DFT results

Al₄AsBi₂Sb (space group P2/m) by N12 -> cell volume per atom 22.2 Å^3/atom
AlAuTa (space group P4/nmm) by DFT-PBEsol -> cell volume per atom 16.8 Å^3/atom